A germanium–nitrogen defect pair (Ge_In–N_O) in bixbyite In2O3 [Ia-3] (charge +3, spin 1/2, on the In site with 6 O at a mean 2.19 Å, about C1 symmetry, nucleus: In with 5 O at 2.12 to 2.15 Å, 2.88 Å from the atom with the most spin) was studied in DD-PBE0 on HSE06 geometries, where its CQ(¹¹⁵In) equals 238 MHz and its Voronoi spin population of the atom equals 0.002 electrons. Within r²SCAN on HSE06 geometries, oxygen-site selenium (Se_O) in InGaZnO4 [P2/m] (Ga and Zn ordered in rows, charge +1, spin 1/2, on the O site with 2 Ga and 2 Zn at a mean 2.03 Å, about Cs symmetry, nucleus: In with 6 O at 2.13 to 2.25 Å, 4.65 Å from the atom with the most spin, mean of 2 alike) (remark: this charge is never the stable one) is found to have a CQ(¹¹⁵In) of 196 MHz and a Voronoi spin population of the atom of 0.000 electrons.